amorphous In-Ga-Zn-O (In:Ga:Zn = 2:1:1), In atom (bonded to 5 O; to 4 O without the defect; 2.93 Å from the defect) at interstitial H (charge +1; as a hydroxyl; nearest metals Zn at 2.3 Å, In at 2.6 Å, In at 2.7 Å, In at 2.9 Å and In at 2.9 Å)
functional: LAK on r²SCAN geometries
remark: such values missed their lab check, which had only other elements; a learned potential made the glass; the sign means little, as η is near 1
¹¹⁵In quadrupolar coupling constant C_Q: -323 MHz

Σ11 (110)/(-7 -7 12)[1-10] asymmetric tilt grain boundary in bcc Mo
functional: DFT (r2SCAN)
remark: not checked against measurements
W_sep (to plain, relaxed crystal faces): 4.08 J/m²
bulk W_sep on the GB planes: 6.21 J/m²

adsorbate-free Ir(111), I atom (bonded to 3 Ir of the surface; one of 2 alike) of reacted SiH2I2 (split into SiH (on Ir), H (on Ir) and 2 × I (on Ir)), adsorbed at an areal density of 0.98/nm²
functional: r²SCAN on r²SCAN+rVV10 geometries
remark: other products may be lower
net Bader charge of the iodine atom in the ground state: -0.01 e
Bader charge of I with the core hole (hole charge included): 0.14 e
ΔN_Bader of the adsorbate (core-hole state minus ground state, overestimates charge transfer): 0.88

cristobalite-like GeSe2 (space group No. 122), Ga_Ge defect
functional: r²SCAN+rVV10 with HSE06 band edges
remark: this method missed its lab check
max. stable charge state q: 1 e
lowest thermodynamically stable charge state: -1 e

ruthenium (0001) bearing a complete H adlayer in the fcc positions, Zr atom (in C11H24N3Zr, which has no bond to the surface; bonded to 3 N and 5 C) of reacted ZrCp(NMe2)3 (turned into C11H24N3Zr (with H from the slab, with no bond to the surface)), adsorbed at an areal density of 0.99/nm²
functional: r²SCAN on r²SCAN+rVV10 geometries
remark: other products may be lower
net Bader charge of the zirconium atom in the ground state: 2.24 e

wurtzite Al0.75Sc0.25N with In on 12.5% of the cation sites, stress-free, one quasi-random Al30Sc12In6N48 cell
functional: hybrid DFT (HSE06)
√(C33^D/ρ): 8.46 km s⁻¹

fluorinated β-Ga2O3(010), with 11.6 F per nm², reaction Ga(N2H4)* + N2H4(g) → Ga(N2H4)2* at a top Ga atom (originally bonded to 3 F and 2 O), 1.37 nm² cell
functional: RPBE//r²SCAN+rVV10
remark: not checked against measurements; a state may be metastable; the surface is metastable, as it has a lower form
reaction energy of the ligand uptake step: -0.06 eV

BaTiO3 (perovskite), (001)-oriented film under -2% biaxial strain, space group P4mm
functional: r²SCAN+rVV10
remark: not checked against measurements
fraction of O character at the top of the valence band: 0.99
Ti contribution to the conduction band minimum: 0.97

amorphous In-Ga-Zn-O (In:Ga:Zn = 3:1:2), O atom (bonded to 1 In and 2 Ga; 2.78 Å from the defect) at an O vacancy holding one H (charge -1; as H on metal; the missing O was bonded to 2 In and 1 Ga; nearest metals Ga at 1.8 Å, In at 2.2 Å, In at 2.4 Å, Ga at 3.4 Å and Zn at 3.5 Å)
functional: LAK on r²SCAN geometries
remark: such values missed their lab check; a learned potential made the glass; it may ionize in a larger cell; metals trap two of the electrons, and in HSE06 such forms are almost never as stable as charge +1
¹⁷O C_Q: 4.07 MHz

gaseous VOF⁺, doublet, cation of: fluorooxovanadium
functional: ωB97X-D3(BJ)
net atomic charge of vanadium in the Hirshfeld scheme: 1.27 e
net atomic charge of oxygen in the Hirshfeld scheme: -0.13 e
net atomic charge of fluorine in the Hirshfeld scheme: -0.15 e
Hirshfeld spin density on V: 1.07
Hirshfeld spin density on O: -0.12
Hirshfeld spin density on F: 0.05

Lu3Pd4 (space group R-3), r2SCAN structure
functional: hybrid DFT (HSE06)
G/A (ballistic) across (0001): 0.319 ×10¹⁵ S/m²
G/A (ballistic) across (10-10): 0.337 ×10¹⁵ S/m²
G/A (ballistic) across (11-20): 0.342 ×10¹⁵ S/m²
G/A (ballistic) across (10-11): 0.327 ×10¹⁵ S/m²

the gas-phase reaction YF3 → YF2 + F
functional: ωB97M(2)//PBE0-D3(BJ)
remark: not checked against measurements
bond dissociation enthalpy at 298 K: 637.1 kJ/mol

Os (space group P63/mmc), free-standing 1.78 nm thick (11-20) film, 13 atomic layers, 300 K, current along [1-100]
functional: PBEsol + non-self-consistent spin-orbit coupling on rescaled r²SCAN geometries
remark: not checked against measurements; the relaxation wasn't fully converged; functionals differ widely on its moments
G_ball/W (ΔEF = -0.2 eV): 11.4 G₀/nm
G_ball/W (ΔEF = -0.1 eV): 11.7 G₀/nm
G_ball/W (ΔEF = +0.1 eV): 11.2 G₀/nm
G_ball/W (ΔEF = +0.2 eV): 11.4 G₀/nm

wurtzite AlN with Sc on 16.7% of the cation sites, with the dopants confined to every second basal plane, stress-free, Al40Sc8N48 cell
functional: DFT (PBEsol)
remark: the same calculation in r2SCAN+rVV10 missed its lab check
in-plane optical dielectric constant (perpendicular to c): 5.01
ion-clamped dielectric constant parallel to c: 5.21

Si(100)-(2×1), with one H on each dimer atom, ordered monolayer of the alkene C12H7F17 (Si-H* + R-CH=CH2 → Si-CH2CH2R*, R = 1H,1H,2H,2H-perfluorodecyl)
functional: BEEF-vdW on rev-vdW-DF2 geometries
remark: this kind of calculation missed its lab check
most favorable packing density by energy per molecule (2.26 or 3.38): 3.38 molecules/nm²

one H2 molecule on free-standing monolayer 1H-MoS2 with one Mo vacancy
functional: rev-vdW-DF2 on r²SCAN+rVV10 geometries
remark: r2SCAN+rVV10 missed its lab check on the few such cases measured; one such state, which may not be the lowest
energy relative to the free gas (dissociated and chemisorbed): -0.84 eV